Calculated properties

cubic TiRhAs in No. 216
functional: r²SCAN
arithmetic mean of the Voigt and Reuss shear moduli: 61.03 GPa
Hill-averaged Young's modulus: 163.6 GPa
elastic stiffness coefficient c11: 229.2 GPa
elastic stiffness coefficient c12: 142.1 GPa
elastic stiffness coefficient c44: 76.53 GPa
Poisson's ratio (Voigt–Reuss–Hill average): 0.341

monoclinic CuAg4Au3Al in No. 8
functional: EAM (force field)
arithmetic mean of the Voigt and Reuss shear moduli: 36.29 GPa
Hill-averaged Young's modulus: 99.82 GPa
largest normal-mode wavenumber at the simulation cell's Brillouin-zone center: 241.3 1/cm
enthalpy of mixing ΔH_mix from the Cm end members Ag4Au4Al and Cu4Ag4Al: -16.99 meV/atom
Poisson's ratio (Voigt–Reuss–Hill average): 0.376
longitudinal sound speed in the polycrystalline material: 3.803 km/s

orthorhombic ZrSnSe4 in No. 36
functional: PET-MAD-S 1.6+D3(BJ) (machine-learned potential)
arithmetic mean of the Voigt and Reuss shear moduli: 16.64 GPa
Hill-averaged Young's modulus: 40.47 GPa
Poisson's ratio (Voigt–Reuss–Hill average): 0.216

trigonal FeCo3Ni8 in No. 162
functional: MACE-MPA-0 (machine-learned potential)
arithmetic mean of the Voigt and Reuss shear moduli: 94.88 GPa
Hill-averaged Young's modulus: 246.9 GPa
elastic stiffness coefficient c11: 346.1 GPa
elastic stiffness coefficient c12: 159.1 GPa
elastic stiffness coefficient c13: 115.6 GPa
elastic stiffness coefficient c33: 391.9 GPa